Calculated properties

Formula; Case; Theory; Remark; Thermodynamic energy threshold E_thr at 0 K [eV]
gas-phase ion-pair formation e⁻ + ReO2(OMe) → ReO2⁻ + OCH3⁺ (rearranged) + e⁻; -; ωB97M-V//ωB97X-D3(BJ); not checked against measurements; 9.38
gas-phase dissociative electron attachment e⁻ + cod → C8H11 (SMILES [CH]1/C=C\CC/C=C\C1) + H⁻; parent molecule: 1,5-cyclooctadiene; B2GP-PLYP-D3(BJ)//ωB97X-D3(BJ); not checked against measurements; 3.06